First-principles data

Compound	System	Method	Remark	In 3d core-level shift (CLS) from the mean In binding energy in the pristine film [eV]
amorphous InZnO_x (In/Zn = 5/1)	In atom (with a share of the trapped electrons; neighbours O at 2.09, 2.11 and 2.15 Å; nearest metal In at 2.78 Å; 4.36 Å from the defect) at interstitial H (charge -1; as a hydroxyl; nearest metals Zn at 2.2 Å, In at 2.3 Å, In at 2.6 Å, In at 2.8 Å and In at 3.4 Å)	LAK ΔSCF on r2SCAN geometries	not checked against measurements; a learned potential made the glass; it may ionize in a larger cell; metals trap two of the electrons, and in HSE06 such forms are almost never as stable as charge +1; without the cell's charged background, about 0.2 eV higher per unit of positive charge	-0.56
amorphous InZnO_x (In/Zn = 2/1)	In atom (neighbours O at 2.03, 2.12, 2.18, 2.24 and 2.26 Å; nearest metal In at 3.08 Å; 3.99 Å from the defect) at an O vacancy (charge +2; the missing O was bonded to 3 In and 1 Zn; nearest metals Zn at 2.1 Å, In at 2.4 Å, In at 2.5 Å, In at 3.0 Å and Zn at 3.7 Å)	r2SCAN ΔSCF	not checked against measurements; a learned potential made the glass; includes a lasting rearrangement of the glass; without the cell's charged background, about 0.2 eV higher per unit of positive charge	0.10
amorphous InZnO_x (In/Zn = 1/1)	In atom (with a share of the trapped electrons; neighbours O at 2.11, 2.14, 2.26 and 2.46 Å; nearest metal In at 2.83 Å; 1.69 Å from the defect) at an O vacancy with one H 4.6 Å away (charge -1; as H on metal; the missing O was bonded to 3 In and 1 Zn; the metals nearest to the vacant site are In at 1.7 Å, In at 2.3 Å, In at 2.5 Å, In at 2.5 Å and Zn at 3.5 Å)	LAK ΔSCF on r2SCAN geometries	not checked against measurements; a learned potential made the glass; it may ionize in a larger cell; metals trap two of the electrons, and in HSE06 such forms are almost never as stable as charge +1; without the cell's charged background, about 0.2 eV higher per unit of positive charge	-0.65
amorphous InGaO_x (In/Ga = 3/1)	In atom (with a share of the trapped electrons; neighbours O at 2.14, 2.22, 2.24, 2.24 and 2.26 Å; nearest metal Ga at 3.15 Å; 1.98 Å from the defect) at an O vacancy (charge 0; the missing O was bonded to 3 In and 1 Ga; nearest metals Ga at 1.6 Å, In at 2.0 Å, In at 2.3 Å, In at 2.7 Å and Ga at 3.4 Å)	LAK ΔSCF on r2SCAN geometries	not checked against measurements; a learned potential made the glass; it may ionize in a larger cell	-0.27